Calculated properties

| compound | symmetry | method | lattice parameter a [Å] | mass per unit volume [g/cm³] | average nearest-neighbour interatomic distance [Å] | mean separation ⟨d⟩ between carbon and its 6 closest neighbors [Å] |
|---|---|---|---|---|---|---|
| TiCrC | P4/nmm | r2SCAN | 3.036 | 5.725 | 1.979 | 2.104 |